| compound | case | method | remark | ¹⁷O C_Q [MHz] |
|---|---|---|---|---|
| amorphous 3:1:2 indium-gallium-zinc oxide | O atom (bonded to 2 In, 1 Ga and 1 Zn; 2.66 Å from the defect) at interstitial H (charge +1; as a hydroxyl; nearest metals Ga at 2.4 Å, In at 2.6 Å, In at 2.6 Å, Zn at 2.7 Å and In at 2.8 Å) | HSE06 on r2SCAN geometries | such values missed their lab check; a learned potential made the glass | -2.42 |